Within r2SCAN, Ti4NbN (C2/c) is found to have a resistivity times mean free path along worst axis of 26.4 ×10⁻¹⁶ Ω m².
NbFeIr2 (P4/mmm) was studied in r2SCAN, where its nearest neighbours (Fe–Ir) equals 2.71 Å and its nearest neighbours (Nb–Ir) equals 2.71 Å.
Within r2SCAN, Ca2Cu6As5 (I4/mmm) is found to have a states at the Fermi level of 0.22 per eV per atom.
Within r²SCAN+rVV10, Cs6O2BrCl (R3) is found to have a hole mass (in the ab plane) of 2.2 m_e and a hole mass (along c) of 2.4 m_e.
Within r²SCAN+U shifted to the HSE06 gap, Ba2FeScO5 (P2_1/m) is found to have an onset of direct absorption at 1 per μm of 4.24 eV, a theoretical onset above band gap of 0.22 eV, an onset of direct absorption at 10 per μm of 4.72 eV, a direct absorption at 589 nm of 0.00 per μm and an efficiency of an ideal solar cell 0.5 μm thick by direct absorption of 0.0 %.
Rh4ZnGe2 (P4/mmm) was studied in r2SCAN, where its plasma frequency equals 5.95 eV, its rms Fermi velocity equals 7.71 ×10⁵ m/s, its resistivity times mean free path equals 11.3 ×10⁻¹⁶ Ω m², its lowest plasma frequency equals 5.77 eV, its highest plasma frequency equals 6.04 eV and its resistivity times mean free path along best axis equals 10.9 ×10⁻¹⁶ Ω m².
MnInF3 (Pm-3m) was studied in r²SCAN+U, where its electron density of states mass equals 1.1 m_e, its effective density of conduction states at 300 K equals 2.9e+19 per cm³, its distance to the next conduction band of its spin equals 1.12 eV, its hole mass equals 12 m_e, its hole density of states mass equals 37 m_e and its effective density of valence states at 300 K equals 5.7e+21 per cm³.
Ba5Mg2Zn (Pbam) was studied in r2SCAN, where its states at the Fermi level per eV per atom of its element (Ba 5d) equals 1.08 and its states at the Fermi level per eV per atom of its element (Zn 3d) equals 0.005.
Within r2SCAN, BaNbTeO6 (P-31c) is found to have a field gradient Vzz (Ba) of -2.87 ×10²¹ V/m², a field gradient's asymmetry (Ba) of 0.00, a quadrupole coupling size (Ba) of 16.4 MHz, a highest NQR line (Ba) of 8.18 MHz, a field gradient Vzz (Nb) of -2.61 ×10²¹ V/m² and a field gradient's asymmetry (Nb) of 0.00.
Within r2SCAN, ErMoO4Cl (C2/m) (remark: 4f levels left out) is found to have an energy above hull of 0.0 meV/atom and a density of 5.11 g/cm³.
MgGa2 (P6_3/mmc) was studied in r2SCAN, where its interband ε2 (3 eV) equals 26 and its interband ε2 (5 eV) equals 3.4.
BaCuGe (P-6m2) was studied in r2SCAN, where its reflectance (450 nm) equals 27 %, its reflectance (550 nm) equals 63 %, its reflectance (633 nm) equals 65 % and its reflectance (650 nm) equals 65 %.
C10H8ClN3O4 (P-1) was studied in r²SCAN+rVV10, where its electrons per atom (filled shells, N 2p) equals 2.7, its band centre from the valence band top (filled shells, N 2p) equals -5.70 eV, its electrons per atom (filled shells, Cl 3p) equals 5.0 and its band centre from the valence band top (filled shells, Cl 3p) equals -4.03 eV.
LaFeNi4 (P-6m2) was studied in r2SCAN, where its absorption of a small sphere in water (400 to 700 nm) equals 15 μm²/μm³ and its absorption of a small sphere in water (700 to 1350 nm) equals 3.6 μm²/μm³.
Within r2SCAN, Sc2WRu3 (P-3m1) (remark: metallic, and in good metals electrons carry most of the heat) is found to have a bulk over shear modulus of 2.03, a longitudinal sound speed of 5.82 km/s, a transverse sound speed of 3.18 km/s, a mean sound speed of 3.54 km/s, a Debye temperature of 422 K and a minimum lattice thermal conductivity of 1.1 W/(m K).
Within r2SCAN, Ti2TaPt3 (Imma) is found to have a nearest neighbours (Ta–Ta) of 2.77 Å and a nearest neighbours (Ti–Pt) of 2.78 Å.
Within r²SCAN+rVV10, Sr4AlSb4 (P4_2/nmc) is found to have a permittivity at 633 nm (ε1) of 8.8 and a permittivity at 633 nm (ε2) of 4.0.
Ag2MgInS4 (I-4) was studied in r2SCAN, where its colour CIELAB (L*) equals 41, its colour CIELAB (a*) equals 1, its colour CIELAB (b*) equals -9 and its colour CIELAB (C*) equals 9.
C7H8ClNO3S (Cc) was studied in r²SCAN+rVV10, where its nearest neighbours (H–N) equals 1.04 Å, its nearest neighbours (C–H) equals 1.08 Å, its nearest neighbours (C–C) equals 1.38 Å, its nearest neighbours (O–S) equals 1.46 Å and its nearest neighbours (C–Cl) equals 1.74 Å.
anti-K2NiF4-type Ca4P2O was studied in r²SCAN shifted to the HSE06 gap, where its refractive index at 589 nm (across c) equals 2.88 and its refractive index at 589 nm (along c) equals 2.68.
W2Fe3Pt4 (C2/m) was studied in r2SCAN, where its states at the Fermi level equals 0.38 per eV per atom.
Within r2SCAN, Ba3MgRhO6 (R-3c) is found to have an electrons per atom (filled shells, Ba 5p) of 5.8, a band centre from the valence band top (filled shells, Ba 5p) of -11.70 eV, an electrons per atom (filled shells, Rh 4d) of 7.0, a band centre from the valence band top (filled shells, Rh 4d) of -3.32 eV, an electrons per atom (filled shells, O 2p) of 5.2 and a band centre from the valence band top (filled shells, O 2p) of -2.72 eV.
Within r2SCAN, FeNi5 (C2/m) is found to have a shear modulus of 101 GPa, a Young's modulus of 260 GPa, a Poisson ratio of 0.29, a density of 9.01 g/cm³, a hydrostatic bulk modulus of 211 GPa and a universal anisotropy index of 1.1.
Within r2SCAN, Y2MnIr4Ga3 (P-4m2) is found to have a sizes of spin moments (with spin-orbit coupling, Mn) of 3.61 μB.
Ca6Ga2NF (Fm-3m) was studied in r2SCAN, where its electrons per atom (filled shells, Ga 4s) equals 1.6, its band centre from the Fermi level (filled shells, Ga 4s) equals -5.56 eV, its electrons per atom (filled shells, Ga 4p) equals 3.5, its band centre from the Fermi level (filled shells, Ga 4p) equals -0.86 eV, its electrons per atom (filled shells, N 2p) equals 4.9 and its band centre from the Fermi level (filled shells, N 2p) equals -2.78 eV.
K2MgZrMo4O16 (C2/m) was studied in r2SCAN, where its hole mass (along b) equals 2.8 m_e and its hole mass (at 21° from the normal to the ab plane) equals 24 m_e.
Within r²SCAN+rVV10, tellurium disulfide (Pbcn) (remark: elastically unstable) is found to have an elastic constant (C11) of 21.5 GPa, an elastic constant (C12) of 11.2 GPa, an elastic constant (C13) of 12.2 GPa, an elastic constant (C22) of 24.5 GPa, an elastic constant (C23) of 8.8 GPa and an elastic constant (C33) of 87.8 GPa.
Within r2SCAN, TiRu4Al3 (I4/mmm) is found to have a states at the Fermi level of 0.80 per eV per atom.
Ca4Ag2AuZn (R-3m) was studied in r2SCAN (remark: metallic, and in good metals electrons carry most of the heat), where its bulk over shear modulus equals 2.81, its longitudinal sound speed equals 3.43 km/s, its transverse sound speed equals 1.68 km/s, its mean sound speed equals 1.89 km/s, its Debye temperature equals 194 K and its minimum lattice thermal conductivity equals 0.45 W/(m K).
Within r2SCAN, Mg3Pt12Cu (P4/mmm) is found to have a unscreened plasma energy of free electrons of 5.56 eV, a least unscreened plasma energy over polarisations of 5.28 eV, a lowest plasmon of 20.95 eV, a plasmonic quality −ε1/ε2 at 633 nm of 0.64, a sunlight absorbed by an opaque piece of 28 % and a daylight through a 10 nm film of 20 %.
Within r2SCAN, ScAg2Au (I-4m2) is found to have a reflectance (450 nm) of 41 %, a reflectance (550 nm) of 45 %, a reflectance (633 nm) of 52 % and a reflectance (650 nm) of 53 %.
Within r²SCAN+rVV10, Tl4SeClF (P2_1/m) is found to have an energy above hull of 59 meV/atom, a cohesive energy of 3.06 eV/atom, a density of 7.97 g/cm³ and a formation energy with spin-orbit coupling of -0.936 eV/atom.